Q: What does r²SCAN give for intermetallic Mn₆FeRu (Cmmm)?
A: The net magnetic moment μ is 1.20 Bohr magnetons per atom.

Q: What does r²SCAN give for ZrSi64 (P-43m)?
A: The stiffness coefficient c11 is 158 GPa, the stiffness coefficient c12 is 65.5 GPa and the stiffness coefficient c44 is 68.8 GPa.

Q: What does r²SCAN give for CsZnTiOF₅ (Imma)?
A: The calculated band gap is 3.65 eV.

Q: What does r²SCAN give for yttrium silver oxide (Y₄AgO₇) (C2/m)?
A: The average Bader volume per Ag atom is 15.8 Å^3, the average Bader volume per Y atom is 12.7 Å^3 and the average Bader volume per O atom is 13.7 Å^3.

Task: estimate the r²SCAN+rVV10 result for C40H26Br2 (C2).
Answer: formation energy 0.04 eV per atom

Task: estimate the r²SCAN+rVV10 result for lithium cerium thorium telluride (Li₂CeThTe₄) (P2/m).
Answer: n(Ce 5d) per atom summed over filled states 1.9, n(Ce 4f) per atom summed over filled states 1.3, EF-referenced center of mass of the occupied Ce 4f partial DOS -0.86 eV, n(Th 6d) per atom summed over filled states 2.6, n(Th 5f) per atom summed over filled states 0.5 and EF-referenced center of mass of the occupied Th 5f partial DOS -2.77 eV

Q: What does r²SCAN give for CeRu2P2 (I4/mmm)?
A: The reflectance (λ = 450 nm) is 48 %, the reflectance (λ = 550 nm) is 53 %, the reflectance (λ = 633 nm) is 53 % and the reflectance (λ = 650 nm) is 53 %.

Q: What does r²SCAN give for Ru-99 Moessbauer spectrometry of potassium ruthenium oxide (K₃RuO₃) (Cmcm)?
A: The Ru isomer shift relative to Ru metal is 0.23 mm/s, the nuclear quadrupole coupling constant of ruthenium is -1.55 mm/s, the ruthenium electric field gradient (Vzz) is -20.1 ×10²¹ V/m² and the EFG asymmetry (Ru) is 0.41.